Relaxed structures from a DFT study of C on Se's site in free-standing monolayer WSe2 (2H) under 2% biaxial tension

They can include metastable forms and reference structures, such as a clean host or a free molecule. Learned potentials proposed many of the starting structures, and made any amorphous part.

A slab (CSe71W36, charge +1, net moment 1 μB), relaxed in HSE06:
108
Lattice="20.1177 0 0 -10.0589 17.4225 0 0 0 19" pbc="T T F"
Se 0.001 1.938 7.753
Se 3.388 1.926 7.896
Se 6.717 1.934 7.948
Se 13.4 1.933 7.947
Se 16.728 1.928 7.893
Se 5.035 4.845 7.946
Se 15.084 4.846 7.947
Se -1.681 4.861 7.906
Se 1.681 4.865 7.905
Se 0 7.768 7.933
Se 6.698 13.54 7.948
Se 10.06 13.547 7.949
Se -8.368 16.434 7.899
Se -5.01 16.444 7.933
Se 5.012 16.445 7.932
Se 8.366 16.43 7.895
Se 10.06 1.939 7.958
Se 8.387 4.84 7.961
Se 11.73 4.841 7.961
Se 6.706 7.745 7.964
Se 10.06 7.747 7.967
Se 13.412 7.744 7.964
Se -3.36 7.751 7.951
Se 3.36 7.75 7.951
Se -5.03 10.648 7.961
Se -1.677 10.649 7.958
Se 5.032 10.648 7.96
Se 8.384 10.643 7.963
Se 11.734 10.645 7.963
Se 1.676 10.651 7.957
Se -6.7 13.54 7.95
Se -3.351 13.545 7.956
Se 3.35 13.544 7.954
Se 0 13.551 7.955
Se -1.669 16.45 7.953
Se 1.668 16.451 7.952
W -0.005 0.038 9.485
W 3.354 -0.001 9.549
W 16.768 0.002 9.546
W -1.656 2.873 9.489
W 1.656 2.879 9.491
W 10.058 0.003 9.597
W 5.02 2.898 9.569
W 8.38 2.901 9.598
W 11.739 2.903 9.598
W 15.096 2.897 9.568
W -3.335 5.801 9.573
W 0 5.821 9.556
W 3.338 5.8 9.573
W 6.706 5.804 9.597
W 10.058 5.811 9.605
W 13.412 5.802 9.597
W -5.027 8.715 9.601
W -1.677 8.705 9.59
W 1.678 8.707 9.59
W 5.026 8.715 9.6
W 8.382 8.71 9.606
W 11.738 8.712 9.606
W -6.706 11.615 9.601
W -3.352 11.613 9.6
W -0.001 11.619 9.598
W 3.353 11.612 9.598
W 6.708 11.616 9.6
W 10.058 11.62 9.598
W -8.376 14.536 9.571
W -5.031 14.521 9.588
W -1.677 14.516 9.596
W 1.678 14.517 9.595
W 5.028 14.52 9.586
W 8.377 14.533 9.57
W -3.35 17.419 9.586
W 3.349 17.418 9.585
C 0.004 1.952 10.234
Se 3.298 1.928 11.181
Se 6.688 1.933 11.225
Se 10.06 1.937 11.239
Se 13.43 1.931 11.225
Se 16.819 1.929 11.18
Se -1.638 4.78 11.178
Se 1.639 4.785 11.18
Se 5.011 4.829 11.219
Se 8.379 4.835 11.241
Se 11.738 4.836 11.241
Se 15.108 4.828 11.218
Se -3.346 7.727 11.23
Se 0.001 7.732 11.223
Se 3.345 7.727 11.229
Se 6.699 7.739 11.241
Se 10.06 7.746 11.247
Se 13.418 7.738 11.241
Se -5.028 10.65 11.243
Se -1.674 10.64 11.235
Se 1.674 10.642 11.235
Se 5.03 10.65 11.241
Se 8.384 10.652 11.242
Se 11.733 10.654 11.243
Se -6.712 13.566 11.228
Se -3.358 13.554 11.235
Se 0.001 13.554 11.238
Se 3.358 13.553 11.234
Se 6.711 13.567 11.226
Se 10.059 13.578 11.217
Se -8.415 16.516 11.177
Se -5.043 16.465 11.215
Se -1.679 16.454 11.234
Se 1.679 16.455 11.233
Se 5.046 16.466 11.212
Se 8.412 16.511 11.177
